When rhombohedral Na2HfMoO6 [R3] is calculated with LAK (remark: doubtful: it includes the strain energy of another functional's geometry), the ΔEf is -2.74 eV atom⁻¹.
We ran PET-OMat-S (machine-learned potential) on trigonal Ga2AlAs3 [P3m1] (under biaxial strain of -1.5% in the (0001) plane) and found that its energy difference ΔE with respect to the unstrained lattice is 4.967 meV/atom and its mean in-plane stress σ∥ (positive = tensile) is -2.288 GPa.
When orthorhombic TaNbO5 [Pmc21] (under biaxial strain of +1.5% in the (010) plane) is calculated with SevenNet-0 (machine-learned potential), the energy difference ΔE with respect to the unstrained lattice is 1.311 meV/atom and the mean in-plane stress σ∥ (positive = tensile) is 0.734 GPa.
When trigonal PtNbS2Se2 [P3m1] is calculated with PBE+D3(BJ), the calculated energy gap is 0.00 eV.
When monoclinic ordered CdS0.5Se0.5 [Cc] is calculated with DFT-PBEsol, the ΔEf is -0.58 eV atom⁻¹.
When trigonal AgSbSeTe [P3m1] (under biaxial strain of -1% in the (0001) plane) is calculated with DFT-PBE, the a is 4.193 Å, the unit-cell edge length c is 6.993 Å, the density ρ is 6.802 g/cm³, the mean nearest-neighbor separation is 2.943 Å, the shortest Se nearest-neighbour distance is 2.912 Å and the first-shell Se bond distance (max.) is 2.949 Å.
When rhombohedral InPbS [R-3m] (2 GPa) is calculated with rev-vdW-DF2, the DOS within ~0.2 eV of EF is 0.542 states/eV per atom.
When Cu3Zn2 [R-3m] (+4.5% biaxial strain in the (0001) plane) is calculated with DFT-PBE, the atomic volume is 13.7 Å³/atom.
When orthorhombic BaSrZr2O6 [Cmcm] (under biaxial strain of -0.8% in the (001) plane) is calculated with rigid-ion Morse (force field), the atomic volume is 14.3 Å³/atom.
When cubic Cu2O [Pn-3m] is calculated with DFT (LDA), the calculated smallest direct gap is 0.458 eV. Experiment gives Cu2O (Pn-3m) a band gap of 2.2 eV (direct).
When trigonal TiSn2S6 [P-3m1] is calculated with PBE+D3(BJ), the atomic volume is 21.2 Å³/atom.
When monoclinic SiGe2N4 [P21/m] (+6.75% [001]/[010] shear strain) is calculated with DFT-PBEsol, the mean nearest-neighbor separation is 1.783 Å, the shortest N nearest-neighbour distance is 1.737 Å and the first-shell N bond distance (max.) is 1.867 Å.
When SnGeSSe3 [P3m1] is calculated with r2SCAN+D3(BJ), the atomic volume is 23.8 Å³/atom.
We ran DFT-HSE06 on orthorhombic Cs2Ge2Br3I3 [Pmmm] and found that its calculated smallest direct gap is 1.097 eV.
We ran DFT-PBEsol on monoclinic ordered GaAs0.8Sb0.2 [Cm] (+1.5% axial strain in the [010] direction) and found that its atomic volume is 23.9 Å³/atom.
We ran DFT-r2SCAN on orthorhombic CaPbSn2O6 [Amm2] (8 GPa) and found that its calculated energy gap is 2.29 eV.